First-principles data

zinc blende indium monophosphide, complex formed by carbon substituting for phosphorus and phosphorus on the indium site (C_P–P_In), charge state -1, C_3v symmetry by RPBE at r²SCAN's lattice → d(P–C) at the defect (64-atom host supercell, 1 k-point) 1.768 angstrom